We ran DFT (r2SCAN) on monoclinic ordered Ba2.5Sr0.5Au2 (C2/m) and found that its mean Ba Bader volume is 44.5 Å^3, its mean Sr Bader volume is 21.9 Å^3 and its mean Au Bader volume is 47.0 Å^3. We ran DFT (r2SCAN) on orthorhombic Ti3V13 intermetallic (Amm2) and found that its mean Ti Bader volume is 12.4 Å^3 and its mean V Bader volume is 15.0 Å^3. When TlCr(SO4)2 (P-3) is calculated with r2SCAN+U, the mean Tl Bader volume is 30.3 Å^3, the mean Cr Bader volume is 7.6 Å^3, the mean S Bader volume is 3.5 Å^3 and the mean O Bader volume is 14.8 Å^3. We ran DFT (r2SCAN) on Rb3Ac(AsO4)2 (P-3m1) and found that its mean Rb Bader volume is 26.7 Å^3, its mean Ac Bader volume is 21.8 Å^3, its mean As Bader volume is 8.0 Å^3 and its mean O Bader volume is 18.5 Å^3. We ran r2SCAN+rVV10 on triclinic C6H5N3O4 (P-1) and found that its mean C Bader volume is 10.1 Å^3, its mean H Bader volume is 4.9 Å^3, its mean O Bader volume is 15.6 Å^3 and its mean N Bader volume is 8.3 Å^3. We ran DFT (r2SCAN) on SmRhO3 (Pnma) and found that its mean Sm Bader volume is 14.3 Å^3, its mean Rh Bader volume is 11.6 Å^3 and its mean O Bader volume is 11.1 Å^3. When Hf2CTe (R3m) is calculated with DFT (r2SCAN), the mean Hf Bader volume is 13.6 Å^3, the mean C Bader volume is 15.2 Å^3 and the mean Te Bader volume is 27.8 Å^3. We ran DFT (r2SCAN) on tetragonal NaBH4 (P42/nmc) and found that its mean Na Bader volume is 9.3 Å^3, its mean B Bader volume is 3.8 Å^3 and its mean H Bader volume is 10.1 Å^3. We ran DFT (r2SCAN) on KLuSiS4 (P21) and found that its mean K Bader volume is 22.1 Å^3, its mean Lu Bader volume is 14.1 Å^3, its mean Si Bader volume is 5.3 Å^3 and its mean S Bader volume is 32.0 Å^3. We ran DFT (r2SCAN) on Zr4Ta2Ga3C3 (C2/c) and found that its mean Zr Bader volume is 13.7 Å^3, its mean Ta Bader volume is 14.5 Å^3, its mean Ga Bader volume is 22.2 Å^3 and its mean C Bader volume is 13.2 Å^3. When tetragonal NiCu2Al4 intermetallic (I4/mmm) is calculated with DFT (r2SCAN), the mean Ni Bader volume is 21.3 Å^3, the mean Cu Bader volume is 20.5 Å^3 and the mean Al Bader volume is 8.6 Å^3. When monoclinic BiMn2I8 (bismuth manganese iodide) (C2/m) is calculated with r2SCAN+U+rVV10, the mean Bi Bader volume is 24.5 Å^3, the mean Mn Bader volume is 16.3 Å^3 and the mean I Bader volume is 51.2 Å^3.